compound	symmetry	functional	shear modulus [GPa]	Young's modulus [GPa]
VW3C4	P6_3mc	DFT-PBEsol	239	593
Lu2MnHf2N5	C2/m	DFT-r2SCAN	149	363
CrTa16Mo7O48	Cm	r2SCAN+U	87	223
Mg3SbN	Pm-3m	r2SCAN+rVV10	70	166
Cs2Rb3Sr2Ta2O8F3	C2	DFT-r2SCAN	15	39
Ta2Co3Si	R-3m	DFT-r2SCAN	145	367
MnRu2Ga3	P4/nmm	DFT-r2SCAN	76	198
Bi4Mg3Te9	C2/m	r2SCAN+rVV10	16	42